ferroelectric LiNbO3 [R3c], Si substituting for Li, 12.5% Si
functional: r2SCAN
cell spin magnetic moment: 3 μ_B
maximum site-projected spin moment: 0.266 μ_B

IrTe$_{6}$I$_{3}$ [R$\bar{3}$c, No. 167], substitutional Fe on the Ir site (Fe$_{Ir}$), 1/4 substitution
functional: r²SCAN+rVV10
cell spin magnetic moment: 1 μ_B
maximum site-projected spin moment: 1.633 μ_B

boron disulfide (BS$_{2}$) [P2$_{1}$/c, No. 14], substitutional C on the B site (C$_{B}$) (site 2 of 2), 1/8 substitution
functional: r²SCAN+D3(BJ)-ATM
cell spin magnetic moment: 1 μ_B
maximum site-projected spin moment: 0.233 μ_B

SrCuCrS3 [P21/m], F substituting for S (next to 3 Cr), 16.7% F
functional: TM
cell spin magnetic moment: 7 μ_B
maximum site-projected spin moment: 3.396 μ_B